r2SCAN+rVV10 predicts that tetragonal P42/nmc HfO2 with In and Nb substituting 3.12% and 3.12% of the cations, respectively (stress-free, one quasi-random Hf30InNbO64 cell) (remark: not checked against measurements) has a Hill bulk modulus of 157 GPa and a Hill shear modulus of 44 GPa.
r2SCAN predicts that Pca2₁ HfO2 with Zr on 75% of cation sites, the dopants filling neighbouring cation planes one after another along b (stress-free, Zr24Hf8O64 cell) (remark: not checked against measurements) has a Hill bulk modulus of 210 GPa and a Hill shear modulus of 110 GPa.
LDA predicts that polar orthorhombic (Pca21) HfO2 with Tm on 12.5% of the cation sites and compensating vacancies on 3.12% of the O sites (stress-free, one quasi-random Hf28Tm4O62 cell) (remark: not checked against measurements) has a Hill bulk modulus of 226 GPa and a Hill shear modulus of 95 GPa.
r2SCAN+rVV10 predicts that tetragonal (P42/nmc) HfO2 with Ce on 12.5% of the cation sites, the dopants occupying adjacent cation planes in turn, normal to the c axis of the polar phase (stress-free, Hf28Ce4O64 cell) (remark: not checked against measurements; the tetragonal cell is distorted, and is tetragonal only on average) has a Hill bulk modulus of 235 GPa and a Hill shear modulus of 83 GPa.